Computed values

| crystal | space group | functional | lowest zone-centre optic mode frequency (negative when imaginary) [cm^-1] |
|---|---|---|---|
| cubic LiRuCd₂ | Fm3̄m, no. 225 | DFT-PBE | 129.3 |